First-principles data

Formula, Space group, System, Method, Remark, Result
fully strained (unrelaxed in-plane) epitaxial Mo layer on Nb(110), -, 2-monolayer film, r²SCAN+rVV10, -, "workfunction 4.53 eV; shortest interfacial bond length to substrate Nb 2.78 Å; first-layer Bader charge per atom -0.13 e; absolute Hirshfeld spin moment per atom of the top layer 0.00 μB; d-band centre of the outermost atomic layer, referenced to the Fermi energy -0.03 eV"
TaN, P-6m2, "free-standing 1.76 nm thick (11-20) film, 12 atomic layers", PBEsol on rescaled r²SCAN geometries, this method missed its lab check on elements' work functions, WF 4.42 eV
AlMo3, Pm-3n, "freestanding 0.42-nm-diameter nanowire oriented along the [111] direction, 8 atoms per unit cell, composition Al2Mo6", r2SCAN meta-GGA, "this method missed its lab check on elements' work functions; partly reconstructed from the ideal cut; magnetic here, unlike the bulk, perhaps spuriously; counted from a Fermi level inside its gap", WF 3.81 eV
adlayer of Cp on Si-terminated ZrSi2(021) (axes c < a < b), -, 1.53 nm² surface supercell, rev-vdW-DF2, "at best metastable in rev-vdW-DF2; a forced packing, past saturation", eΦ at an adsorbate coverage of 6.6 per nm² 3.99 eV; average Bader charge per adsorbate at a coverage of 6.6 nm⁻² -0.63 e
NH/Ru(0001), -, 1.02 nm² surface supercell, rev-vdW-DF2, "a forced packing, past saturation", eΦ at an adsorbate coverage of 16.7 per nm² 2.35 eV; average Bader charge per adsorbate at a coverage of 16.7 nm⁻² -0.58 e
"Br-covered Cu(100) at a coverage of 15.8 Br atoms/nm², starting from the clean surface", -, surface unit cell of 1.01 nm², r²SCAN+rVV10, "a rebuilt layer, which a real surface needn't reach; this method missed its lab check on level shifts", surface work function 5.56 eV; ΔΦ relative to the unmodified surface 0.96 eV
pseudomorphic Cu on Ni(100), -, 1 monolayer, r²SCAN+rVV10, -, "workfunction 4.74 eV; shortest interfacial bond length to substrate Ni 2.47 Å; first-layer Bader charge per atom -0.01 e; absolute Hirshfeld spin moment per atom of the top layer 0.02 μB; d-band centre of the outermost atomic layer, referenced to the Fermi energy -2.42 eV"
molybdenum, Im-3m, "free-standing (111) nanofilm (thickness 0.18 nm), thickness of 2 atomic planes", RPBE on rescaled r²SCAN geometries, this method missed its lab check on elements' work functions; counted from a Fermi level inside its gap, WF 4.28 eV